Computed values

Y4Si3 (I-43d), (100) surface, ending in half a plane of Y over Si and, on the other side, ending in half a plane of Y over 2 Si
functional: r2SCAN
avg. surface energy γs: 1.29 J/m^2
mean tensile surface stress τ (in-plane average): 0.6 N/m

GaRhZr (P-62m), (10-10)-oriented surface, Ga-terminated, with Rh beneath and, on the other side, GaRhZr-terminated, with Ga beneath
functional: r2SCAN
avg. surface energy γs: 1.92 J/m^2
mean tensile surface stress τ (in-plane average): 1.5 N/m

ordered MgTe0.25Se0.75 (R3m), Se monovacancy, site 3a at 0 0 0.55
functional: r²SCAN+rVV10 with HSE06 band edges
remark: further charges may be stable
(2+/0) level relative to the valence band maximum: 1.07 eV
(2+/0) level's depth below the conduction band minimum: 1.39 eV

CrCaF6 (R-3), (01-12)-oriented surface, F-terminated, with 2 F beneath, from the bulk band edges
functional: HSE06
E_vac − E_VBM: 10.1 eV

Ag2SrSiS4 (I222), N-on-S substitution, in the growth that favours it most
functional: r²SCAN with HSE06 band edges
formation energy (charge 0, Fermi level at VBM): 2.80 eV
formation energy (charge -1, Fermi level at VBM): 2.84 eV

LaAl3O6 (C2/c), (10-1) surface, ending in Al over 2 O, from the bulk band edges
functional: r2SCAN
conduction band minimum below the vacuum level: 2.4 eV

K2PaF7 (C2/c), (20-1) surface, ending in half a plane of F over F, from the bulk band edges
functional: HSE06
E_vac − E_VBM: 9.8 eV

diamond (C), substitutional S complexed with substitutional Si
functional: HSE06
(2+/+) level relative to the valence band maximum: 2.53 eV
(2+/+) level's depth below the conduction band minimum: 2.78 eV
(+/0) level relative to the valence band maximum: 3.37 eV
(+/0) level's depth below the conduction band minimum: 1.93 eV
(0/-) level relative to the valence band maximum: 5.02 eV
(0/-) level's depth below the conduction band minimum: 0.28 eV

Nb3Sc11O24 (P1), Sc-on-Nb antisite, site 1a at 0.39 0.68 0.84
functional: HSE06
(0/2-) level relative to the valence band maximum: 1.10 eV
(0/2-) level's depth below the conduction band minimum: 3.70 eV

NbS2Cl2 (C2/m)
functional: r²SCAN+rVV10
theoretical monolayer band gap: 1.94 eV

InNiY (P-62m), (0001)-oriented surface, Y3Ni-terminated, with Ni2In3 beneath
functional: r2SCAN
vacuum work function: 3.0 eV

Sb4O10SH2 (Pca21), N-on-O substitution, site 4a at 0.12 0.49 0.59
functional: r²SCAN with HSE06 band edges
remark: further charges may be stable
unpaired-spin count for q = +1: 0.00
unpaired-spin count for q = 0: 1
unpaired-spin count for q = -1: 0.00

ZrxMn1−xO2 (x = 0.75) (P21/c), random mixed crystal
functional: r2SCAN
⟨dNN(Zr–O)⟩: 2.13 Å
⟨dNN(Mn–O)⟩: 1.93 Å

CaSi2O5 (P-1), (100) surface, ending in O over Si, O and O, from the bulk band edges
functional: r2SCAN
conduction band minimum below the vacuum level: 1.4 eV

SrCa(O2)2 (C2), (100) surface, ending in O over half a plane of O and SrCa
functional: r2SCAN
γ_surf: 1.4 J/m^2

SnZnCuAgSe4 (I-4)
functional: r²SCAN+rVV10 with HSE06 band edges
remark: only lower bounds
Fermi-level limit for hole doping measured upward from the top of the valence band: 0.14 eV
n-type doping limit (E_CBM − EF): 0.14 eV